First-principles data

Within MACE-MPA-0 (machine-learned potential), Cu3N (#221) is found to have a lowest optical phonon at the zone centre (negative if imaginary) of 88.75 cm⁻¹.
Within GGA-PBEsol, BaNbRhAs2 (#119) is found to have a lowest optical phonon at the zone centre (negative if imaginary) of 66.30 cm⁻¹.
Within MACE-MPA-0+D3(BJ) (machine-learned potential), As2Se3 (#12) (uniaxial strain ε = -1% along [010]) is found to have a lowest optical phonon at the zone centre (negative if imaginary) of 45.34 cm⁻¹.
Within PET-OMAD-S (machine-learned potential), Au5Ag (#65) (uniaxial strain ε = +1% along [010]) is found to have a lowest optical phonon at the zone centre (negative if imaginary) of 65.70 cm⁻¹.
YSi2 (P6/mmm) (+3.6% shear strain between [0001] and [1-100]) was studied in rev-vdW-DF2, where its lowest optical phonon at the zone centre (negative if imaginary) equals 125.3 cm⁻¹.
Within GGA-PBEsol, CdSnO3 (#11) (uniaxial strain ε = -2.25% along [010]) is found to have a lowest optical phonon at the zone centre (negative if imaginary) of 51.65 cm⁻¹.
LaCuSb (#187) was studied in r²SCAN, where its lowest optical phonon at the zone centre (negative if imaginary) equals 41.58 cm⁻¹.
Mn2FeCoAl8 (#139) was studied in r²SCAN (remark: doubtful), where its lowest optical phonon at the zone centre (negative if imaginary) equals 13.48 cm⁻¹.
Within r²SCAN, CdZn2Se2Te (Cmc21) is found to have a lowest optical phonon at the zone centre (negative if imaginary) of 40.76 cm⁻¹, a mean lattice thermal conductivity at 300 K of 5.515 W/(m K) and a mean lattice thermal conductivity at 300 K with a single isotope of each element of 5.629 W/(m K).
Ca2HfZrSbP3 (#6) (under biaxial strain of -1% in the (001) plane) was studied in PET-MAD-S 1.6 (machine-learned potential), where its lowest optical phonon at the zone centre (negative if imaginary) equals 68.71 cm⁻¹.
Within GGA-PBEsol, LaScPt2Zn (#119) (under biaxial strain of -1.5% in the (001) plane) is found to have a lowest optical phonon at the zone centre (negative if imaginary) of 72.97 cm⁻¹.
Within rVV10, Pt3SeS3Te2 (P3m1) (-1.2% biaxial strain in the (0001) plane) is found to have a lowest optical phonon at the zone centre (negative if imaginary) of 28.78 cm⁻¹.
Within GGA-PBEsol, Hf2ZnIn (#123) is found to have a lowest optical phonon at the zone centre (negative if imaginary) of 80.25 cm⁻¹, a resistivity from phonons at 300 K (in the basal plane) of 21.34 μΩ cm, a resistivity from phonons at 300 K (along c) of 85.05 μΩ cm, an electron-phonon coupling constant λ of 0.451 and an electrons' mean free path at 300 K of 4.849 nm.
Within GGA-PBEsol, In2AlN3 (#164) (under biaxial strain of +2.4% in the (0001) plane) is found to have a lowest optical phonon at the zone centre (negative if imaginary) of 108.3 cm⁻¹, a mean lattice thermal conductivity at 300 K of 3.886 W/(m K), a lattice thermal conductivity across the c axis at 300 K of 3.541 W/(m K), a lattice thermal conductivity along the c axis at 300 K of 4.576 W/(m K) and a mean lattice thermal conductivity at 300 K with a single isotope of each element of 3.887 W/(m K).
MgCu4Sn (F-43m) (-2% biaxial strain in the (001) plane) was studied in r²SCAN, where its lowest optical phonon at the zone centre (negative if imaginary) equals 78.39 cm⁻¹.
Within GGA-PBEsol, Pb3Si2C3 (#42) is found to have a lowest optical phonon at the zone centre (negative if imaginary) of -152.0 cm⁻¹.